Formula & Space group & Case & Theory & Remark & Result \\
\hline
4H-SiC & - & Si_C-Va_C associate, on the quasi-cubic site of C and the quasi-cubic site of C, net spin 1 μB at charge -1 and 0 μB at charge -2 & r2SCAN & the same atoms are lower as another defect; it has rearranged away from the named sites; such energies were too low in their lab check & vertical absorption energy for exciting an electron from the defect at charge -2 to the conduction band 0.64 eV; vertical optical emission energy, defect to valence band, charge -2 before capture 1.97 eV \\
ordered Hf0.5Zr0.5O2 & Pc & Ge_Hf center, net spin 1 μB at charge +1 and 0 μB at charge 0 & HISS & the host also self-traps holes; such values missed their lab check & optical ionization energy (vertical) for hole detrapping from charge +1 2.79 eV \\
baddeleyite-type HfO2 & - & Si_Hf-W_Hf associate, net spin 1 μB at charge +3 and 0 μB at charge +2 & HSE06 & the same atoms are lower as another defect; the host also self-traps holes; such energies were too low in their lab check & optical ionization energy (vertical) for hole detrapping from charge +3 1.73 eV \\